Simulation summary

With DD-r²SCAN, we obtain for the Y-N pair (Y<sub>Al</sub>–N<sub>O</sub>) in α-alumina (ground-state structure at each charge state q) (remark: the supercell may bias an open shell's anisotropy; not checked against measurements) a slope of the formation energy with tensile biaxial strain in the (001) plane (charge 0) of -518 meV/%, a slope of the formation energy with tensile strain under uniaxial stress along [100] (charge 0, minimum over orientations) of -191 meV/% and a slope of the formation energy with tensile strain under uniaxial stress along [100] (charge 0, maximum over orientations) of -176 meV/%.